Computed values

Cu2Ta4O11 (C2/c, No. 15), temperature: 300 / Boltzmann equation in PET-MAD, on a structure that the potential relaxed and DFT didn't / lattice thermal conductivity along the most conductive direction at 300 K from the Boltzmann transport equation with a machine-learned potential 2.18 W/(m·K) / MLIP-BTE phonon thermal conductivity at 300 K, minimised over all directions 1.37 W/(m·K) / κph anisotropy ratio (max/min, 300 K, MLFF + BTE) 1.59 / κL,avg (300 K, isotopically pure, BTE, MLIP) 1.68 W/(m·K) / MLIP-predicted mean relative line width of the phonon modes at 300 K from the Peierls-Boltzmann equation 5.40 % / κC/(κP + κC) at 300 K (phonon BTE, ML potential) 43.09 %